* Al3Ga2As4Sb in Imm2, No. 44, H_i^×, 30-atom cell: DFT (LDA) calculated widest gap near the Fermi level 0.541 eV, calculated gap between filled and empty levels 0.000 eV